Calculated properties

Crystal & Symmetry & System & Method & Remark & Result \\
\hline
metathesis reaction Nb(CH3)Cl4 + Al(CH3)3 → Nb(CH3)2Cl3 + Al(CH3)2Cl in the gas phase & - & - & PBE0-D3(BJ)//ωB97X-D3(BJ) & not checked against measurements & ΔHr(T = 298 K) -40.8 kJ mol⁻¹ \\
reaction Ir(cod)(Cp)* → Ir(Cp)* + cod* on Ir(111) precovered with 5.6 NH per nm² & - & 1.61 nm² cell, cod: 1,5-cyclooctadiene & rev-vdW-DF2 & this method missed its lab check on clean surfaces' barriers; the layer has a lower arrangement that the search missed; the search may have missed a lower arrangement of the layer; DFT didn't follow the whole path; it binds differently on the clean surface; the clean surface's value is doubtful & ΔΔE_TS (covered − clean, each vs. gas phase) 0.69 eV \\
gaseous SiMe3(vinyl) & - & name: vinyltrimethylsilane & G0W0@ωB97X-D3(BJ)//ωB97X-D3(BJ) & - & ionisation energy of occupied level 1, counted from the highest, degenerate levels grouped 10.0 eV; ionisation energy of occupied level 2, counted from the highest, degenerate levels grouped 10.9 eV; ionisation energy of occupied level 3, counted from the highest, degenerate levels grouped 11.2 eV; ionisation energy of occupied level 4, counted from the highest, degenerate levels grouped 13.6 eV; ionisation energy of occupied level 5, counted from the highest, degenerate levels grouped 13.8 eV; ionisation energy of occupied level 6, counted from the highest, degenerate levels grouped 14.3 eV \\
O vacancy near the interface of m-HfO2(001) on a-SiO2 & - & 0.8 Å inside the m-HfO2 layer, measured from interface 2 & HSE06 hybrid DFT & one site in one model; the defect moves or rebonds away from this site; this method missed its lab check & +2/0 transition energy with respect to the valence-band top of monoclinic HfO2 4.39 eV \\
Ga dangling bond with three N back-bonds and added SH near the SiO2 interface on the polar faces of GaN & - & interface 1 (SiO2 on Ga-polar GaN(0001)), 0.6 Å into the GaN & r2SCAN meta-GGA & one site in one model; shallow levels aren't counted; a lower structure may be missing; the passivant also bonds to other atoms; a nearby site is lower; a lower state of another sort isn't counted; its depth differs with its charge & thermodynamically stable charge state for EF at the GaN valence band maximum 2 e; stable defect charge state at EF = EC of GaN 0.00 e \\
GaAs (F-43m) with F on 6.25% of the As sites (1.4×10²¹ cm⁻³) & - & ordered neutral dopants, lattice constants fixed at pristine r2SCAN values, dopant site symmetry mm2, SOC neglected & TASK on r2SCAN geometries & not checked against measurements & calculated band gap Eg of the undoped host 1.537 eV \\
ZrHfO4 & Pc, No. 7 & pair made of substitutional lanthanum on the zirconium site and a hydrogen interstitial defect (La_Zr–H_i), polar orthorhombic phase, Hf and Zr in alternate (001) planes, charge +1, spin 1/2, about C1 symmetry, nucleus: O with 1 Zr at 2.13 Å, 2 Hf at 2.15 to 2.24 Å and 1 La at 2.46 Å, 4.68 Å from the atom with the most spin & HSE06 hybrid DFT & a lower, rearranged state exists & isotropic hyperfine interaction with the oxygen-17 nucleus -3.48 MHz; anisotropic ¹⁷O hyperfine coupling constant b (A∥ = a + 2b) -2.70 MHz; e²qQ/h for ¹⁷O -1.77 MHz; nuclear quadrupole coupling asymmetry η 0.71; Voronoi atomic spin population ρ 0.015 electrons; s-projected spin magnetization within the atom's PAW sphere 0.001 electrons \\
a free-standing (111) film of 5 cation layers cut from cubic (fluorite, Fm-3m) CeO2 & - & with 3 HCl taken up on each face per 51 Å² cell & one-shot HSE06 on r2SCAN+rVV10 orbitals and geometries & not checked against measurements; sensitive to the arrangement of H & Δ(E_vac − E_VBM) relative to the bare film (bulk VBM, mean of the two faces) 1.76 eV \\
CH3C(CH3)N* → CH3C(CH2)N* + H* on the Al-terminated NiAl(100) surface & - & - & r2SCAN+rVV10//rev-vdW-DF2 & not checked against measurements & reaction energy with each species adsorbed separately -0.51 eV \\
beta-Ga2O3 & C2/m & Be on Ga's site next to Hf on Ga's site, charge +1, spin 1/2, on the Ga site with 4 O at a mean 1.84 Å and the Ga site with 6 O at a mean 2.00 Å, about C1 symmetry, nucleus: Ga with 6 O at 1.91 to 2.11 Å, 2.11 Å from the atom with the most spin & DD-PBE0 on HSE06 geometries & the isotropic part lacks core polarization & gallium-69 contact hyperfine constant -44.9 MHz; ⁶⁹Ga anisotropic hyperfine parameter b (A∥ = a + 2b) -0.79 MHz \\
a 3-atom Ni cluster on bare wurtzite ZnO(10-10) & - & lowest form found, unreacted with the surface & rev-vdW-DF2 & the same calculation in r2SCAN+rVV10 missed its lab check; rests on an intact structure that is metastable against reacting with the surface; the program warned about an electronic state & mean adsorption energy per atom relative to free atoms (positive = exothermic) 3.31 eV \\
indium-doped cubic ZnS (space group F-43m), 3.12% Zn-site substitution, 8.0×10²⁰ cm⁻³ & - & periodically repeated neutral dopants, lattice constants fixed at the undoped r2SCAN values, no SOC & TASK on r2SCAN geometries & not checked against measurements & calculated average minority-spin in-gap impurity band energy relative to the VBM 3.77 eV; calculated E_min − EV for the minority-spin impurity band in the band gap 3.49 eV; calculated top of the spin-down (minority) in-gap impurity band, referenced to the valence band top 3.82 eV; minority-spin (↓) in-gap IB filling 0.0 %; In character of the minority-spin in-gap impurity band 48 %; contribution of the atoms neighboring In to the minority-spin in-gap impurity band 40 % \\
amorphous SiO2 surface model (OH coverage = 4.1 nm⁻²) & - & band of the Si-O stretch of OH bonded to Si (the higher in wavenumber of 2 such; one mode per cell) at the reacting site before the step O-H* + O-HfI3* → (O)2HfI2* + HI (earlier: HfI4 binds at O-H and loses I as HI), 1.5 nm² supercell & r2SCAN+rVV10 & not checked against measurements; one small patch, and a learned potential made the glass & IIR per cell (E ⊥ surface) 4.5 km/mol \\
the reaction SiCl3OC(CH3)(CHC(CH3)(O))* → acac* + SiCl3* on Sc/Si-terminated ScSi(010) (axes c < a < b) & - & acac: acetylacetonate & RPBE//rev-vdW-DF2 & not checked against measurements; a lower, chelated state may have been missed & reaction energy with each species adsorbed separately -1.76 eV \\
amorphous HfO2 on amorphous In3GaZn2O8 & - & O vacancy (charge +2; 5.5 Å into the amorphous HfO2 from the interface; nearest its centre are O at 1.3 Å, Hf at 2.1 Å and Hf at 2.2 Å) in a stack & PBEsol on HSE06 geometries & atoms' shifts narrowly missed their lab check; one small model of the interface; includes a wider rearrangement of the stack; atoms move off their sites & initial-state contribution to the defect-induced O 1s binding-energy shift ΔEB of an individual atom 3.3 Å from the defect center (algebraically lower of 2 distinct shifts at that distance) 0.15 eV; defect-induced initial-state O 1s binding-energy shift for one atom 3.3 Å from the defect center (higher-valued of 2 site types at that distance) 0.56 eV; initial-state shift in the 1s binding energy of one oxygen atom caused by the defect centered 3.5 Å away 0.38 eV; initial-state shift in the 4f binding energy of one hafnium atom caused by the defect centered 3.5 Å away 0.17 eV; initial-state shift in the 4f binding energy of one hafnium atom caused by the defect centered 3.7 Å away 0.32 eV \\
orthorhombic TiSi2 & Fddd, No. 70 & substitutional rhenium on the silicon site (Re_Si) & RPBE on r2SCAN geometries & not checked against measurements & solution energy of Re relative to bulk Re and bulk Si 1.62 eV \\